Calculated properties

| crystal | space group | theory | result |
|---|---|---|---|
| Tl3VSe4 | I-43m | r²SCAN+rVV10 | DOS-weighted average of E − E_VBM over occupied Se 4p states -1.59 eV |
| Sn₂P₂O₇ | P1̄, no. 2 | r²SCAN+rVV10 | electron occupation of the 5s subshell per tin atom 1.7; DOS-weighted average of E − E_VBM over occupied Sn 5s states -3.57 eV; electron occupation of the 5p subshell per tin atom 1.1; DOS-weighted average of E − E_VBM over occupied Sn 5p states -3.81 eV; electron occupation of the 3p subshell per phosphorus atom 1.1; DOS-weighted average of E − E_VBM over occupied P 3p states -6.57 eV |
| C5H8Cl3MnNO | P21/c | r²SCAN+rVV10 | absolute value of eQV_zz/h at the manganese nucleus 15.8 MHz; highest nuclear quadrupole resonance frequency of manganese 4.56 MHz; principal EFG component Vzz at the O site -13.5 ×10²¹ V/m²; EFG asymmetry parameter η at the O site 0.78; absolute value of eQV_zz/h at the oxygen nucleus 8.35 MHz; highest nuclear quadrupole resonance frequency of oxygen 2.29 MHz |
| CuAu₃Zn₂ | Cmmm, no. 65 | DFT-r2SCAN | imaginary part of the dielectric constant due to interband transitions at 0.5 eV 45; imaginary part of the dielectric constant due to interband transitions at 0.75 eV 26; imaginary part of the dielectric constant due to interband transitions at 1 eV 8.7; imaginary part of the dielectric constant due to interband transitions at 1.25 eV 4.4; imaginary part of the dielectric constant due to interband transitions at 1.5 eV 2.7; imaginary part of the dielectric constant due to interband transitions at 2 eV 2.4 |
| ScHf2Ni4Ge2Si2 | Immm | DFT-r2SCAN | bare intraband plasma frequency ħω_p 2.47 eV; smallest principal Drude plasma energy ħω_p 1.72 eV; ħω of the lowest plasmon 18.09 eV; αs (opaque sample) 50 %; daylight transmittance of a 10 nm film 23 %; energy width ΔE of the hyperbolic window 0.00 eV |
| Hf₃Zr | P6₃/mmc, no. 194 | DFT-r2SCAN | bare intraband plasma frequency ħω_p 4.04 eV; smallest principal Drude plasma energy ħω_p 3.92 eV; ħω of the lowest plasmon 9.12 eV; αs (opaque sample) 41 %; daylight transmittance of a 10 nm film 17 %; energy width ΔE of the hyperbolic window 0.00 eV |
| Ti3Co4In | P4/mmm | DFT-r2SCAN | bare intraband plasma frequency ħω_p 3.05 eV; smallest principal Drude plasma energy ħω_p 2.63 eV; ħω of the lowest plasmon 14.46 eV; αs (opaque sample) 47 %; daylight transmittance of a 10 nm film 15 %; energy width ΔE of the hyperbolic window 0.00 eV |
| CoAuSe₂ | R3̄m, no. 166 | DFT-r2SCAN | shortest Co–Se bond length 2.37 Å; shortest Au–Se bond length 2.43 Å |
| NiRh₂Ga₃ | P4/mmm, no. 123 | DFT-r2SCAN | volume per atom 13.0 Å^3/atom |
| C₁₉H₁₃CoNO₅ | C2/c, no. 15 | r²SCAN+rVV10 | energy offset ΔE to the next same-spin valence band 0.11 eV |
| MgCrB₄ | Pbam, no. 55 | DFT-r2SCAN | elastic stiffness C44 131 GPa; elastic stiffness C55 121 GPa; elastic stiffness C66 205 GPa |
| C21H15FO | C2 | r²SCAN+rVV10 | electron occupation of the 2p subshell per carbon atom 2.8; DOS-weighted average of E − E_VBM over occupied C 2p states -5.00 eV; electron occupation of the 1s subshell per hydrogen atom 0.7; DOS-weighted average of E − E_VBM over occupied H 1s states -6.12 eV; electron occupation of the 2p subshell per oxygen atom 4.7; DOS-weighted average of E − E_VBM over occupied O 2p states -4.74 eV |
| La3GaSi3 | Imm2 | DFT-r2SCAN | elastic stiffness C44 45.7 GPa; elastic stiffness C55 43.8 GPa; elastic stiffness C66 72.4 GPa |
| GdIrZn4 | F-43m | DFT-HSE06 | calculated band gap 0.96 eV |
| Rb₃Ce₃HfS₈ | R3̄m, no. 166 | r²SCAN+rVV10 | effective hole mass parallel to the ab plane 48 m_0 |
| NaHf2Te4 | P2/m | r²SCAN+rVV10 | electron occupation of the 5d subshell per hafnium atom 2.9; electron occupation of the 5s subshell per tellurium atom 1.8; barycentre of the filled part of the Te 5s band referenced to the Fermi energy -11.86 eV; electron occupation of the 5p subshell per tellurium atom 4.5; barycentre of the filled part of the Te 5p band referenced to the Fermi energy -3.46 eV |
| NaGdGe₂O₆ | C2/c, no. 15 | r²SCAN shifted to the HSE06 gap | refractive index in the long-wavelength limit 1.73; electronic contribution to the dielectric constant 3.00; optical constant n at 589 nm 1.75; long-wavelength birefringence 0.025; birefringence Δn at 589 nm 0.026; Abbe number 49 |
| KAgH₂ | I4̄2d, no. 122 | DFT-r2SCAN | valence-band separation Ev1 − Ev2 0.48 eV |
| TiMo2Te6 | C2/m | r²SCAN+rVV10 | Ti-3d N(EF) per eV per Ti atom 0.60; Mo-4d N(EF) per eV per Mo atom 0.44; Te-5s N(EF) per eV per Te atom 0.005; Te-5p N(EF) per eV per Te atom 0.26 |
| D03 Mn₃Si | - | DFT-r2SCAN | average atomic basin volume of manganese from Bader analysis 10.7 Å^3; average atomic basin volume of silicon from Bader analysis 13.0 Å^3 |
| Ti₂WFe | P4/mmm, no. 123 | DFT-r2SCAN | real part ε1 of the complex permittivity for 633 nm light -1.4; imaginary part of the dielectric function at 633 nm 18 |
| Pd₅Si | C2/m, no. 12 | DFT-r2SCAN | shortest Pd–Si bond length 2.34 Å |
| Cs4Hg2PbSn | Amm2 | r²SCAN shifted to the HSE06 gap + SOC | calculated absorption edge offset above Eg 0.08 eV; photon energy hν at the 10 per micron onset of direct absorption 1.41 eV; direct-transition absorption coefficient α(589 nm) 55 per μm; limiting efficiency of a 0.5-micrometre-thick solar cell based on the direct absorption spectrum 22.4 % |
| Sn₂S₃ | P2₁/m, no. 11 | r²SCAN+rVV10 | elastic stiffness C11 27.4 GPa; elastic stiffness C12 29.2 GPa; elastic stiffness C13 29.0 GPa; elastic stiffness C22 122 GPa; elastic stiffness C23 32.5 GPa; elastic stiffness C33 52.7 GPa |
| IrGe2 | I4/mcm | DFT-r2SCAN | N(EF) including spin-orbit coupling 0.27 per eV per atom |
| La₃Mg₄Al₂ | C2/m, no. 12 | DFT-r2SCAN | La-5d N(EF) per eV per La atom 1.23; La-4f N(EF) per eV per La atom 0.096; Al-3p N(EF) per eV per Al atom 0.59 |
| AgMnAsS3 | P4322 | DFT-r2SCAN | average atomic basin volume of silver from Bader analysis 19.4 Å^3; average atomic basin volume of manganese from Bader analysis 12.0 Å^3; average atomic basin volume of arsenic from Bader analysis 17.8 Å^3; average atomic basin volume of sulfur from Bader analysis 23.2 Å^3 |
| C19H11F3FeO4 | P-1 | r²SCAN+rVV10 | calculated band gap 2.67 eV |
| AgAu₅ | Cmmm, no. 65 | DFT-r2SCAN | N(EF) including spin-orbit coupling 0.27 per eV per atom |
| Ba₈Rh₂F | C2/m, no. 12 | r²SCAN+rVV10 | formation enthalpy -0.65 eV/atom |
| MnAlO₄ | I4₁md, no. 109 | r²SCAN+U | product of resistivity and electron mean free path along the least favourable axis 76.0 ×10⁻¹⁶ Ω m²; transport spin polarization Pt 100 % |
| Hf₄BiSbP₂ | P6̄m2, no. 187 | DFT-r2SCAN | absolute value of eQV_zz/h at the antimony nucleus 53.6 MHz; highest nuclear quadrupole resonance frequency of antimony 16.1 MHz; principal EFG component Vzz at the P site 0.14 ×10²¹ V/m²; EFG asymmetry parameter η at the P site 0.00 |